DFT results

compound; symmetry; system; method; remark; density of states within about 0.4 eV of the Fermi level [states/eV per atom]
Au7AgIn6Sn2; Pmm2; neutral antisite Au on the In sublattice (Au_In) (site 4 of 4), 32 atoms per supercell; r2SCAN; -; 0.316
La2Ir4GaSi3; P-4m2; neutral Ir vacancy defect (Vac_Ir) (site 2 of 3), 30 atoms per supercell; HSE06; -; 0.449
zirconium tritelluride (ZrTe3); P21/m; -; rMS-RPBEl; -; 0.312
zirconium monosulfide (ZrS); P4/nmm; Au-on-Zr substitution (Au_Zr), substituted fraction x = 1/16; GFN1-xTB (tight binding); doubtful: it relaxed to a cell whose proportions differ from the given one's by over 8%; 3.205
HfTaW2Si2; Fmm2; -; PBEsol; -; 0.662
La2H5; I41/amd; -; HISS; -; 0.121
SrCo2Ga3; Cmcm; -; vdW-DF2; -; 0.724
Sc4RuRh2Sn; R-3m; neutral Sc vacancy defect (Vac_Sc) (11-fold site), 32 atoms per supercell; r²SCAN+SOC; -; 0.516